{"compound": "two parallel WSi2N4 layers sliding from AbBcBbA BcCaCcB to AbBcBbA CaAbAaC registry", "system": "out-of-plane pressure of 4 GPa, stacking labeled bottom to top, anions in uppercase", "method": "rev-vdW-DF2", "remark": "not checked against measurements", "γ_DW (shear, Frenkel-Kontorova) [eV/nm]": 2.312, "line energy of a tensile domain wall in the Frenkel-Kontorova model [eV/nm]": 3.852, "tensile domain-wall width w from the Frenkel-Kontorova (FK) model [nm]": 8.38}